According to rev-vdW-DF2, PF3 adsorbed on Rh(111) precovered with 2.0 CN per nm² (1.01 nm² cell) has a minimum adsorbate–surface P–Rh distance of 2.14 Å and an adsorbate F–P bond length of 1.57 Å.